First-principles data

tetragonal ZrNi$_2$Si$_2$ (space group #139), point defect Ta$_\text{Zr}$, 1 in 5; hybrid DFT (HSE06); electronic DOS in a window of about ±0.4 eV centered on the Fermi energy 0.388 states/eV per atom
tetragonal V$_2$S (space group #129); HSE06+D3(BJ); electronic DOS in a window of about ±0.4 eV centered on the Fermi energy 0.485 states/eV per atom
orthorhombic AgCuIn$_4$ (space group #66), point defect V$_\text{In}$[0] (site 1 of 2), 36-atom cell; HSE03 (remark: doubtful); electronic DOS in a window of about ±0.4 eV centered on the Fermi energy 0.324 states/eV per atom
rhombohedral Zr$_3$O (space group #167), point defect W$_\text{Zr}$, 16.7% W; hybrid DFT (HSE06); electronic DOS in a window of about ±0.4 eV centered on the Fermi energy 0.487 states/eV per atom
Ti2Ir2NiCuGa2 (space group P-4m2), neutral Ti-on-Cu antisite, 32-atom cell; r2SCAN+SOC; electronic DOS in a window of about ±0.4 eV centered on the Fermi energy 0.696 states/eV per atom
trigonal La$_3$Rh$_9$B$_2$Ge (space group #164), point defect C$_\text{B}$, 16.7% C; DFT (r2SCAN); electronic DOS in a window of about ±0.4 eV centered on the Fermi energy 0.531 states/eV per atom
Hf4S5Se2Te (space group Cm); r2SCAN+rVV10 (remark: doubtful: the average over energy may be far from the value at the Fermi level itself, and can even change the other way); electronic DOS in a window of about ±0.4 eV centered on the Fermi energy 0.111 states/eV per atom
rhombohedral ordered In$_{0.75}$Al$_{0.25}$P$_{0.25}$Sb$_{0.75}$ (space group #160), point defect Bi$_\text{Sb}$ (next to 1 Al and 3 In), 16.7% Bi; SCAN+rVV10; electronic DOS in a window of about ±0.4 eV centered on the Fermi energy 0.050 states/eV per atom
triclinic Ag$_7$In$_3$ (space group #2); r2SCAN+D3(BJ); electronic DOS in a window of about ±0.4 eV centered on the Fermi energy 0.268 states/eV per atom
Ag5Al7 (space group Pm); GAM (remark: doubtful: it relaxed to a cell whose proportions differ from the given one's by over 8%); electronic DOS in a window of about ±0.4 eV centered on the Fermi energy 0.358 states/eV per atom
trigonal UPdGa (space group #157); DFT (PBEsol); electronic DOS in a window of about ±0.4 eV centered on the Fermi energy 1.878 states/eV per atom; DOS spin polarization near E$_F$ 66.34 %; largest local magnetic moment (spin contribution) 1.830 μB
W8Ru6CoNi (space group Cmmm); vdW-DF2; electronic DOS in a window of about ±0.4 eV centered on the Fermi energy 0.830 states/eV per atom
Ca2Sc2Sb2P (space group I4/mmm), neutral P-on-Sb antisite, 35-atom cell; HSEsol; electronic DOS in a window of about ±0.4 eV centered on the Fermi energy 0.436 states/eV per atom
orthorhombic RuB$_2$ (space group #59); DFT (PBEsol); electronic DOS in a window of about ±0.4 eV centered on the Fermi energy 0.254 states/eV per atom
hexagonal TiCo$_3$ (space group #194); DFT (LDA); electronic DOS in a window of about ±0.4 eV centered on the Fermi energy 1.545 states/eV per atom; DOS spin polarization near E$_F$ -10.21 %; largest local magnetic moment (spin contribution) 0.265 μB
trigonal Ti$_2$NbRu$_6$Al$_3$ (space group #164); DFT (r2SCAN); electronic DOS in a window of about ±0.4 eV centered on the Fermi energy 0.666 states/eV per atom